{"formula": "CsAgCdSe2", "sg": "No. 119", "case": "lattice parameters set to CsAgCdTe2 values", "xc": "r2SCAN", "median ħω of optical transitions [eV]": 5.040}
{"formula": "Ag2TiGaO4", "sg": "No. 12", "xc": "MACE-MPA-0 (machine-learned potential)", "volume [Å³/atom]": 13}
{"formula": "LaPtGaN", "sg": "No. 129", "xc": "PBEsol", "computed energy gap [eV]": 0.0}
{"formula": "Ta2V2CrRh", "sg": "No. 10", "xc": "HSE06", "electronic density of states near the Fermi level (within about 0.4 eV) [states/eV per atom]": 0.447}
{"formula": "WMoS3Se", "case": "ultrathin sheet, in-plane uniaxial ε = +2%, ⊥ shortest lattice translation", "xc": "Stillinger-Weber (force field)", "lowest ω_opt(Γ) (< 0 if imaginary) [cm^-1]": 128.9}
{"formula": "GaAl3P4", "sg": "No. 25", "case": "+0.75% biaxial strain parallel to (100)", "xc": "PBEsol", "energy difference ΔE with respect to the unstrained lattice [meV per atom]": 1.182, "mean in-plane stress (negative in compression) [GPa]": 1.301}
{"formula": "Mn3NiAl4", "sg": "No. 47", "xc": "PBEsol", "ΔEf [eV per atom]": -0.3}
{"formula": "Zr7W6O30", "sg": "No. 143", "xc": "BLYP", "electronic density of states near the Fermi level (within about 0.4 eV) [states/eV per atom]": 0.196}
{"formula": "SnGeSeTe", "sg": "No. 160", "xc": "LDA", "remark": "without LO-TO splitting", "highest-frequency Γ mode without LO–TO splitting [cm^-1]": 177}
{"formula": "ZrMoCN", "sg": "No. 160", "xc": "rSCAN", "electronic density of states near the Fermi level (within about 0.2 eV) [states/eV per atom]": 0.370, "average electron speed at the Fermi level [10⁵ m/s]": 5.005}
{"formula": "PbFI", "case": "ultrathin sheet, uniaxial strain of +2% in the sheet plane, transverse to the shortest primitive vector, no Poisson relaxation", "xc": "N12-SX", "IP [eV]": 7.0}
{"formula": "CH2ClI", "sg": "No. 33", "case": "+1% (001) biaxial strain, out-of-plane dimension fixed", "xc": "HSE06+D3(BJ)", "computed energy gap [eV]": 4.7}